Simulation summary

With rVV10, we obtain for Bi3SbS3Te3 (Pm) (-2.4% uniaxial strain along [010], other dimensions held) a strain energy per atom of 4.601 meV atom⁻¹ and a uniaxial tensile stress (negative in compression) of -2.023 GPa.
With hybrid DFT (HSE06), we obtain for MgZn2WN4 (I-42m) a calculated band gap Eg of 3.6 eV.
With DFT-PBEsol, we obtain for chalcopyrite CuGaTe2 (-0.75% uniaxial strain along [001]) a minimum optical phonon frequency ω_min at the Γ point (imaginary modes negative) of 55.34 cm-1.
Calculations on TiNi2 (Fd-3m) with DFT-PBEsol (remark: without LO-TO splitting) yield a highest optical phonon frequency at Γ of 420 cm-1.
With DFT-PBEsol, we obtain for PbBi2SnO6 (R3) (remark: doubtful: the cell is unstable against strain in DFT) an elastic constant C11 of 140.5 GPa, an elastic constant C12 of 130.6 GPa, an elastic constant C13 of 62.34 GPa, an elastic constant C33 of 70.11 GPa and an elastic constant C44 of 23.58 GPa.
With PET-OMat-S (machine-learned potential), we obtain for Be2ZnAs2 (P3m1) a mean atomic volume of 18 Å³/atom.
With vdW-DF3-opt2, we obtain for ordered Si0.75Ge0.25S (Cm) a mixing energy relative to SiS and GeS in the Cmc21 structure of 3.327 meV atom⁻¹.
Calculations on InGaAlAs3 (Pmm2) with HISS yield a calculated band gap Eg of 1.7 eV.
Calculations on MgTiTeO6 (P312) with DFT (r2SCAN) yield a calculated band gap Eg of 2.9 eV.
Calculations on Y2C3N6 (C2/m) with optB88-vdW yield a mean atomic volume of 13 Å³/atom.
With DFT-PBEsol, we obtain for Pb3TeO4I2 (Amm2) a Debye temperature (elastic) of 203.6 K.
Calculations on ordered Sc0.5In0.5N (P3m1) (-1.5% uniaxial strain along [1-100]) with DFT-PBEsol yield a strain energy per atom of 1.451 meV atom⁻¹ and a uniaxial tensile stress (negative in compression) of -2.004 GPa.